First-principles data

Calculations on rhombohedral K3Na3ZnF8 (space group R-3m, #166) with r2SCAN yield a closest Zn–F contact distance of 2.06 Å, a closest Na–F contact distance of 2.32 Å and a closest K–F contact distance of 2.59 Å.
Calculations on tetragonal CaMgPd5P2 (space group P4/mmm, #123) with r2SCAN yield a shortest P–P distance of 2.18 Å, a closest Pd–P contact distance of 2.39 Å, a closest Mg–Pd contact distance of 2.81 Å, a shortest Pd–Pd distance of 2.81 Å and a closest Ca–P contact distance of 3.08 Å.